First-principles data

Q: What does HSE06@PBE give for LaLuAl2O6 (I-42m) (+3.6% uniaxial strain along [001])?
A: The calculated band-gap energy is 5.29 eV.